the gas-phase ligand-exchange TS for MoF$_6$ + In(CH$_3$)$_3$ → Mo(CH$_3$)F$_5$ + In(CH$_3$)$_2$F (singlet reaction channel) was studied in ωB97X-V, where its forming In–F bond length equals 2.35 Å and its Mayer bond order of the incipient In···F bond equals 0.11.